Calculated properties

Formula	Space group	Case	Functional	Result
Nb3Ge5	Immm	treated as non-magnetic	r²SCAN	formation energy per atom -0.30 eV atom⁻¹
CaSn3Ta2O12	C2/c	-	r2SCAN+rVV10	net spin moment 0.00 μB/atom